Calculated properties

Crystal & Case & Method & Remark & Shortest S–O bond [Å] & Maximum S–O bond length [Å] & Interatomic distance between bonded S and C atoms [Å] & Perpendicular height above the outermost heavy atom of the adsorbate-free substrate [Å] \\
\hline
hydroxylated anatase TiO$_{2}$(001) slab with 4.7 terminally bound OH per nm² of surface & S atom (in CH3O3S; bonded to 3 O and C) of reacted MeSO3H (split into CH3O3S (on Ti) and H (on O)), adsorption density 0.78 nm⁻² & r2SCAN+rVV10 & the real surface's full reconstruction is left out; other products may be lower & 1.45 & 1.48 & 1.76 & 1.2 \\